At the hybrid DFT (HSE06) level, Au2AgSb (space group Pmmm) shows a calculated band gap of 0.00 eV.